First-principles data

LiBaGaP2 [C2/m, monoclinic], (1 0 0) slab, 10.8 Å thick
functional: HSE06
ionization potential (IP): 3.7 eV